Calculated properties

[r²SCAN+rVV10//rev-vdW-DF2] the reaction CH3C(O)CHC(CH2)O* → CH3CCHC(CH2)O* + O* on Ni/Si-terminated NiSi(010) (axes b < a < c) (remark: the same calculation in rev-vdW-DF2 missed its lab check): activation barrier from the adsorbed reactant = 1.47 eV
[r²SCAN+rVV10//rev-vdW-DF2] dissociation of adsorbed TaI₅ into adsorbed TaI₄ and I on the Cl-covered, Si-terminated TaSi₂(101̄2) surface (7.9 Cl nm⁻²), cell cross-section 1.53 nm^2 (remark: the same calculation in rev-vdW-DF2 missed its lab check on clean surfaces' barriers; the surface itself rearranges; the layer rearranges into a lower form than its reference; an adsorbed state may be short-lived; counts from the reactant's rearranged layer; the top may be too high, as its layer is in a higher form than the reactant's; may include a further rebuilding of the surface; only an estimate, as no saddle converged): activation barrier from the adsorbed reactant = 0.93 eV